crystal; space group; case; theory; remark; result
CuGa2SiN4; P-6m2; +1.5% biaxial strain in the (0001) plane; PBEsol; -; "electronic density of states near the Fermi level (within about 0.2 eV) 0.190 states/eV per atom; elastic strain energy 6.920 meV atom⁻¹; avg. in-plane stress (+ = tension) 7.037 GPa"
Pd6AlBi; #123; -; r2SCAN; doubtful; electronic density of states near the Fermi level (within about 0.2 eV) 0.270 states/eV per atom
zinc phosphide; #224; -; r2SCAN; -; electronic density of states near the Fermi level (within about 0.2 eV) 0.087 states/eV per atom
CrNi3; R-3m; -2.4% biaxial strain in the (0001) plane; PBE; -; "electronic density of states near the Fermi level (within about 0.2 eV) 1.421 states/eV per atom; mean carrier speed at the Fermi energy 2.621 10⁵ m/s; spin polarisation of the electronic states near the Fermi level -30.42 %; largest local spin magnetic moment μ_spin 0.429 Bohr magnetons; elastic strain energy 20.28 meV atom⁻¹; avg. in-plane stress (+ = tension) -12.67 GPa"
TiZr2TaSi4; Pmm2; +2.4% uniaxial strain along [010]; RPBE; -; electronic density of states near the Fermi level (within about 0.2 eV) 0.529 states/eV per atom
BaSnNb2O6; #123; -; LAK; -; electronic density of states near the Fermi level (within about 0.2 eV) 0.299 states/eV per atom
PbGePAs; #160; -; r2SCAN; -; "electronic density of states near the Fermi level (within about 0.2 eV) 0.327 states/eV per atom; mean carrier speed at the Fermi energy 9.169 10⁵ m/s"
AgSbSe2; P4/mmm; +1.5% uniaxial strain along [110], other dimensions held; PBE; -; "electronic density of states near the Fermi level (within about 0.2 eV) 0.286 states/eV per atom; mean carrier speed at the Fermi energy 4.161 10⁵ m/s"
Ag3Au3Sn2; #160; -; PBE; -; electronic density of states near the Fermi level (within about 0.2 eV) 0.275 states/eV per atom
MgCu2-type lanthanum dialuminide; -; P = 4.5 GPa; LDA; -; electronic density of states near the Fermi level (within about 0.2 eV) 0.606 states/eV per atom
BaSrHfNbO6; #47; -; r2SCAN; -; electronic density of states near the Fermi level (within about 0.2 eV) 0.281 states/eV per atom
CaZn2Sb2; P-3m1; -; LDA; -; electronic density of states near the Fermi level (within about 0.2 eV) 0.055 states/eV per atom
WMoO6; P4/mmm; at 2.5 GPa; LDA; doubtful; electronic density of states near the Fermi level (within about 0.2 eV) 0.099 states/eV per atom
InAlAsSb; #160; -; r2SCAN; doubtful; electronic density of states near the Fermi level (within about 0.2 eV) 0.018 states/eV per atom
rock-salt HfC; Fm-3m; -0.8% biaxial strain in the (001) plane; LDA; -; electronic density of states near the Fermi level (within about 0.2 eV) 0.147 states/eV per atom
FeCr2S2Se2; #12; +1.6% biaxial strain parallel to (001); PBE; -; "electronic density of states near the Fermi level (within about 0.2 eV) 0.528 states/eV per atom; spin polarisation of the electronic states near the Fermi level 86.56 %; largest local spin magnetic moment μ_spin 3.041 Bohr magnetons; elastic strain energy 2.733 meV atom⁻¹; avg. in-plane stress (+ = tension) 1.845 GPa"